{"compound": "Zn2GeS4", "space_group": "I-42m", "system": "temperature: 300", "method": "r2SCAN meta-GGA", "r2SCAN Boltzmann-transport lattice thermal conductivity κl along the best-conducting direction at 300 K [W m-1 K-1]": 16.78, "directionally averaged lattice thermal conductivity κl at 300 K for a monoisotopic composition (Peierls–Boltzmann equation, r2SCAN) [W m-1 K-1]": 13.11, "four-phonon scattering rate of heat-carrying phonons normalized to their total rate at 300 K (Boltzmann equation, r2SCAN functional) [%]": 9.8, "phonon mean free path at which the normalized cumulative κL reaches 0.5 (BTE with r2SCAN, T = 300 K) [nm]": 154.1, "BTE-calculated LTC along the a axis at 300 K using r2SCAN [W m-1 K-1]": 10.40, "phonon thermal conductivity along b at 300 K from r²SCAN Boltzmann transport calculations [W m-1 K-1]": 10.40}
{"compound": "orthorhombic lithium gallate", "space_group": "Pna2₁", "method": "r2SCAN meta-GGA", "r2SCAN Boltzmann-transport lattice thermal conductivity κl along the best-conducting direction at 300 K [W m-1 K-1]": 23.31}
{"compound": "tetragonal AlHg₂AgS₄", "space_group": "I4̄", "method": "r2SCAN meta-GGA", "r2SCAN Boltzmann-transport lattice thermal conductivity κl along the best-conducting direction at 300 K [W m-1 K-1]": 0.48}
{"compound": "beta-Ga2O3", "space_group": "C2/m", "method": "r2SCAN meta-GGA", "r2SCAN Boltzmann-transport lattice thermal conductivity κl along the best-conducting direction at 300 K [W m-1 K-1]": 22.23}
{"compound": "rhombohedral WMg₃O₆", "space_group": "R3̄", "method": "r2SCAN meta-GGA", "r2SCAN Boltzmann-transport lattice thermal conductivity κl along the best-conducting direction at 300 K [W m-1 K-1]": 3.79}
{"compound": "β-cadmium indium selenide", "space_group": "I4̄", "method": "r2SCAN+rVV10", "r2SCAN Boltzmann-transport lattice thermal conductivity κl along the best-conducting direction at 300 K [W m-1 K-1]": 4.27}
{"compound": "trigonal Sn₄Na₂O₉", "space_group": "P3̄c1", "method": "r2SCAN+rVV10", "r2SCAN Boltzmann-transport lattice thermal conductivity κl along the best-conducting direction at 300 K [W m-1 K-1]": 9.73}
{"compound": "InGa3As4", "space_group": "P-43m", "method": "r2SCAN+rVV10", "r2SCAN Boltzmann-transport lattice thermal conductivity κl along the best-conducting direction at 300 K [W m-1 K-1]": 24.37, "increase in lattice thermal conductivity on isotopic purification at 300 K (dispersion-corrected r2SCAN) [%]": 0.88}
{"compound": "monoclinic ordered CuAlSe₀.₅S₁.₅", "space_group": "C2", "method": "r2SCAN meta-GGA", "r2SCAN Boltzmann-transport lattice thermal conductivity κl along the best-conducting direction at 300 K [W m-1 K-1]": 6.74}
{"compound": "cubic ordered AlAs₀.₈₇₅P₀.₁₂₅", "space_group": "F4̄3m", "method": "r2SCAN+rVV10", "r2SCAN Boltzmann-transport lattice thermal conductivity κl along the best-conducting direction at 300 K [W m-1 K-1]": 64.57, "increase in lattice thermal conductivity on isotopic purification at 300 K (dispersion-corrected r2SCAN) [%]": 0}
{"compound": "CuIn2AsTe2", "space_group": "Cc", "system": "temperature: 300", "method": "r2SCAN+rVV10", "r2SCAN Boltzmann-transport lattice thermal conductivity κl along the best-conducting direction at 300 K [W m-1 K-1]": 6.97, "directionally averaged lattice thermal conductivity κl at 300 K for a monoisotopic composition (Peierls–Boltzmann equation, r2SCAN) [W m-1 K-1]": 6.64, "four-phonon scattering rate of heat-carrying phonons normalized to their total rate at 300 K (Boltzmann equation, r2SCAN functional) [%]": 15.6, "phonon mean free path at which the normalized cumulative κL reaches 0.5 (BTE with r2SCAN, T = 300 K) [nm]": 154.9, "BTE-calculated LTC along the a axis at 300 K using r2SCAN [W m-1 K-1]": 6.83, "phonon thermal conductivity along b at 300 K from r²SCAN Boltzmann transport calculations [W m-1 K-1]": 6.04}
{"compound": "Cu2MgSiTe4", "space_group": "I-42m", "method": "r2SCAN meta-GGA", "r2SCAN Boltzmann-transport lattice thermal conductivity κl along the best-conducting direction at 300 K [W m-1 K-1]": 6.41}
{"compound": "Cu4HfSe4", "space_group": "P-43m", "system": "temperature: 300", "method": "r2SCAN meta-GGA", "r2SCAN Boltzmann-transport lattice thermal conductivity κl along the best-conducting direction at 300 K [W m-1 K-1]": 2.40, "directionally averaged lattice thermal conductivity κl at 300 K for a monoisotopic composition (Peierls–Boltzmann equation, r2SCAN) [W m-1 K-1]": 2.40, "four-phonon scattering rate of heat-carrying phonons normalized to their total rate at 300 K (Boltzmann equation, r2SCAN functional) [%]": 11.5, "phonon mean free path at which the normalized cumulative κL reaches 0.5 (BTE with r2SCAN, T = 300 K) [nm]": 60.3, "BTE-calculated LTC along the a axis at 300 K using r2SCAN [W m-1 K-1]": 2.40, "phonon thermal conductivity along b at 300 K from r²SCAN Boltzmann transport calculations [W m-1 K-1]": 2.40}
{"compound": "trigonal SnBi₄Te₇", "space_group": "P3̄m1", "method": "r2SCAN+rVV10", "r2SCAN Boltzmann-transport lattice thermal conductivity κl along the best-conducting direction at 300 K [W m-1 K-1]": 1.66}
{"compound": "tetragonal BiOCl", "space_group": "P4/nmm", "method": "r2SCAN+rVV10", "r2SCAN Boltzmann-transport lattice thermal conductivity κl along the best-conducting direction at 300 K [W m-1 K-1]": 5.30}
{"compound": "LiMg2InTe4", "space_group": "I-42m", "method": "r2SCAN+rVV10", "r2SCAN Boltzmann-transport lattice thermal conductivity κl along the best-conducting direction at 300 K [W m-1 K-1]": 6.67}